SevenNet-l3i5 (machine-learned potential) predicts that Cd2 Ga1 N1 O2 in Cmc2_1 has a θD from elastic constants of 321.6 K.
PET-OMat-S (machine-learned potential) gives Ca2 Cu1 Ru1 Zn6 in C2/m a θD from elastic constants of 207.3 K.
GGA-PBEsol predicts that Co1 F6 Mg1 Na2 in R3 has a θD from elastic constants of 445.2 K.
GGA-PBEsol predicts that O6 Sb1 Te1 Tl1 in P312 has a θD from elastic constants of 264.7 K.
HSE06 gives As2 Co1 Ir1 Ti2 in P-4m2 a θD from elastic constants of 419.8 K.
PET-OMat-S+D3(BJ) (machine-learned potential) predicts that Ga1 In1 S3 in Cc has a θD from elastic constants of 251.8 K.
GGA-PBEsol gives In1 La1 Zn1 in C2/m a θD from elastic constants of 254.0 K.
r²SCAN predicts that Pd5 Se4 in P2_1/c has a θD from elastic constants of 240.2 K.
GGA-PBEsol predicts that Cd4 Hg1 Se1 Te4 in Cm has a θD from elastic constants of 158.2 K.
GGA-PBEsol predicts that N1 Sc2 Sn1 in R-3m has a θD from elastic constants of 472.7 K.
GGA-PBEsol predicts that Al5 As1 Se4 in Immm has a θD from elastic constants of 345.4 K.
GGA-PBEsol gives P1 Pd3 Pt1 in C2/m a θD from elastic constants of 309.3 K.